Simulation summary

Crystal, Space group, Case, Functional, Remark, Result
α-quartz silicon(IV) oxide, -, "Mg_Si-V_O, spin magnetic moments of 0 and 1 μB in charge states 0 and -1, respectively, metastable in charge state 0", HISS, it has rearranged away from the named sites, mass-weighted structural difference ΔQ = (Σ m_i ΔR_i²)^½ between charge states 0 and -1 5.76 amu^½ Å; maximum atomic displacement between charge states 0 and -1 0.83 Å
magnesium monoxide (MgO), -, "Ni_Mg, total spin moment of 1 μB in the +1 charge state and 2 μB in the 0 charge state", DFT (r2SCAN), -, mass-weighted structural difference ΔQ = (Σ m_i ΔR_i²)^½ between charge states +1 and 0 1.41 amu^½ Å; maximum atomic displacement between charge states +1 and 0 0.15 Å
tetragonal SrTiO3, I4/mcm, "Ir on Ti's site, net spin 1 μB at charge 0 and 0 μB at charge -1", hybrid DFT (HSE06), depends on the cell's size; may include a distortion of the host itself, mass-weighted structural difference ΔQ = (Σ m_i ΔR_i²)^½ between charge states 0 and -1 1.34 amu^½ Å; maximum atomic displacement between charge states 0 and -1 0.07 Å
alpha-aluminum(III) oxide, -, "Mo_Al, total spin moment of 1 μB in the +2 charge state and 2 μB in the +1 charge state", DD-r2SCAN, -, mass-weighted structural difference ΔQ = (Σ m_i ΔR_i²)^½ between charge states +2 and +1 1.21 amu^½ Å; maximum atomic displacement between charge states +2 and +1 0.14 Å
gallium mononitride (GaN), -, "Si_Ga-Hᵢ, total spin moment of 1 μB in the +1 charge state and 0 μB in the 0 charge state", HISS, one charge is never the lowest (negative U); the pair isn't bound at some charges, mass-weighted structural difference ΔQ = (Σ m_i ΔR_i²)^½ between charge states +1 and 0 1.94 amu^½ Å; maximum atomic displacement between charge states +1 and 0 0.30 Å
HfZrO4, Pc, "interstitial O, net spin 0 μB at charge +2 and 1 μB at charge +1, in a metastable form at charge +1", DD-r2SCAN, one charge is never the lowest (negative U), mass-weighted structural difference ΔQ = (Σ m_i ΔR_i²)^½ between charge states +2 and +1 3.73 amu^½ Å; maximum atomic displacement between charge states +2 and +1 0.44 Å
aluminium nitride (AlN), -, "Zn_Al-Hᵢ, total spin moment of 1 μB in the -1 charge state and 0 μB in the -2 charge state", hybrid DFT (HSE06), one charge is never the lowest (negative U); the pair isn't bound at some charges, mass-weighted structural difference ΔQ = (Σ m_i ΔR_i²)^½ between charge states -1 and -2 1.52 amu^½ Å; maximum atomic displacement between charge states -1 and -2 0.29 Å
anatase TiO2, I41/amd, "vacancy of Ti, net spin 1 μB at charge -1 and 0 μB at charge -2, in a metastable form at charge -2", hybrid DFT (HSE06), one charge is never the lowest (negative U), mass-weighted structural difference ΔQ = (Σ m_i ΔR_i²)^½ between charge states -1 and -2 2.07 amu^½ Å; maximum atomic displacement between charge states -1 and -2 0.17 Å
β-gallium sesquioxide, -, "Zn_Ga-Hᵢ, Ga site in a shell of 4 O, mean radius 1.84 Å, charge states +1 and 0 with net moments of 1 μB and 0 μB respectively", HISS, -, mass-weighted structural difference ΔQ = (Σ m_i ΔR_i²)^½ between charge states +1 and 0 2.81 amu^½ Å; maximum atomic displacement between charge states +1 and 0 0.18 Å
ZrSiO4, I41/amd, "vacancy of Zr, net spin 1 μB at charge -1 and 0 μB at charge -2", DFT (r2SCAN), one charge is never the lowest (negative U), mass-weighted structural difference ΔQ = (Σ m_i ΔR_i²)^½ between charge states -1 and -2 1.84 amu^½ Å; maximum atomic displacement between charge states -1 and -2 0.15 Å
diamond (carbon), -, "Cr_C, total spin moment of 2 μB in the 0 charge state and 1 μB in the -1 charge state", DFT (r2SCAN), -, mass-weighted structural difference ΔQ = (Σ m_i ΔR_i²)^½ between charge states 0 and -1 0.18 amu^½ Å; maximum atomic displacement between charge states 0 and -1 0.01 Å
monoclinic hafnium(IV) oxide, -, "Sn_Hf-Hᵢ, total spin moment of 1 μB in the -2 charge state and 0 μB in the -3 charge state", hybrid DFT (HSE06), one charge is never the lowest (negative U); the pair isn't bound at some charges, mass-weighted structural difference ΔQ = (Σ m_i ΔR_i²)^½ between charge states -2 and -3 3.05 amu^½ Å; maximum atomic displacement between charge states -2 and -3 0.40 Å
InGaZnO4, P2/m, "Mg on Zn's site next to Zn on Ga's site, with its cations ordered, net spin 1 μB at charge 0 and 0 μB at charge -1", HISS, -, mass-weighted structural difference ΔQ = (Σ m_i ΔR_i²)^½ between charge states 0 and -1 2.90 amu^½ Å; maximum atomic displacement between charge states 0 and -1 0.16 Å
4H-carborundum, -, "Mg_Si-Si_C, on the quasi-cubic site of C and the quasi-cubic site of Si, net spin 1 μB at charge +3 and 2 μB at charge +2", hybrid DFT (HSE06), it has rearranged away from the named sites; one charge is never the lowest (negative U), mass-weighted structural difference ΔQ = (Σ m_i ΔR_i²)^½ between charge states +3 and +2 4.46 amu^½ Å; maximum atomic displacement between charge states +3 and +2 0.78 Å
V_O near the amorphous-Al₂O₃/SnO(001) interface, -, "0.8 Å from interface 2 in a-Al₂O₃, coordinated by 2 Al", HSE06+D3(BJ), one site in one model; one charge is only metastable; includes a wider rearrangement of the stack; not converged with the cell's size; a lower structure may be missing; this method missed its lab check; includes rebonding, "mass-weighted atomic displacement on charge capture or emission, ΔQ (+2/0) 20.1 amu^½ Å"
O vacancy near the interface of nitrided SiO2 on 4H-SiC(11-20), -, "0.6 Å from interface 1 in a-SiO₂, coordinated by 2 Si", hybrid DFT (HSE06), one site in one model; one charge is only metastable; the defect moves or rebonds away from this site; this method missed its lab check; includes rebonding, "mass-weighted atomic displacement on charge capture or emission, ΔQ (0/-2) 10.0 amu^½ Å"
calcium difluoride (CaF₂), Fm3̄m, "Fᵢ, total spin moment of 0 μB in the +1 charge state and 1 μB in the 0 charge state", DD-r2SCAN, the spin is unsure; may be a broken-symmetry spin state, mass-weighted structural difference ΔQ = (Σ m_i ΔR_i²)^½ between charge states +1 and 0 9.86 amu^½ Å; maximum atomic displacement between charge states +1 and 0 1.73 Å
hexagonal lanthanum sesquioxide, -, "Fe_La, total spin moment of 5 μB in the +4 charge state and 4 μB in the +3 charge state", DFT (r2SCAN), the same atoms are lower as another defect; the spin is unsure; may be a broken-symmetry spin state; one charge would lose its carrier to a band, mass-weighted structural difference ΔQ = (Σ m_i ΔR_i²)^½ between charge states +4 and +3 2.78 amu^½ Å; maximum atomic displacement between charge states +4 and +3 0.40 Å
zinc monoxide (ZnO), -, "Sb_Zn, spin magnetic moments of 0 and 1 μB in charge states +3 and +2, respectively, metastable in charge state +2", DFT (r2SCAN), one charge is never the lowest (negative U), mass-weighted structural difference ΔQ = (Σ m_i ΔR_i²)^½ between charge states +3 and +2 1.63 amu^½ Å; maximum atomic displacement between charge states +3 and +2 0.15 Å
interstitial H near the interface of Al2O3 on Ge(001), -, "0.2 Å into the Ge from interface 1, the upper (001) face of Ge against Al2O3, bonded to 1 O at charge +1, bonded to 1 Ge at charge -1", hybrid DFT (HSE06), one site in one model; one charge is only metastable; not converged with the cell's size; its depth differs with its charge; this method missed its lab check; includes rebonding, "mass-weighted atomic displacement on charge capture or emission, ΔQ (+1/0) 13.0 amu^½ Å"
elemental silicon (Si), -, "Ge_Si-S_Si, total spin moment of 0 μB in the +2 charge state and 1 μB in the +1 charge state", hybrid DFT (HSE06), -, mass-weighted structural difference ΔQ = (Σ m_i ΔR_i²)^½ between charge states +2 and +1 1.96 amu^½ Å; maximum atomic displacement between charge states +2 and +1 0.17 Å
near-interfacial oxygen vacancy in the SiO₂/Si(001) system, -, "3.1 Å from interface 2 in a-SiO₂, coordinated by 2 Si", hybrid DFT (HSE06), one site in one model; one charge is only metastable; the carrier is trapped on other atoms nearby; its rebonding leaves an atom further out short of a bond; the defect moves or rebonds away from this site; not converged with the cell's size; this method missed its lab check; includes rebonding, "mass-weighted atomic displacement on charge capture or emission, ΔQ (+2/+1) 11.2 amu^½ Å"
Al vacancy near the interface of Si₃N₄ on the polar faces of Al₀.₂₅Ga₀.₇₅N, -, "3.9 Å into Al₀.₂₅Ga₀.₇₅N from interface 2, N-face Al₀.₂₅Ga₀.₇₅N (0001̄) / Si₃N₄, 4-fold N coordination", hybrid DFT (HSE06), one site in one model; the defect moves or rebonds away from this site; this method missed its lab check; includes rebonding, "mass-weighted atomic displacement on charge capture or emission, ΔQ (+3/+1) 11.5 amu^½ Å"
interstitial O near the interface of amorphous HfO2 on amorphous InGaZnO4, -, "1.1 Å into the amorphous HfO2 from interface 2, bonded to 1 Hf + 1 O + 1 Zn at charge +2, bonded to 3 Hf at charge -2", hybrid DFT (HSE06), one site in one model; a metastable level; its depth differs with its charge; this method missed its lab check; includes rebonding, "mass-weighted atomic displacement on charge capture or emission, ΔQ (+2/+1) 7.2 amu^½ Å"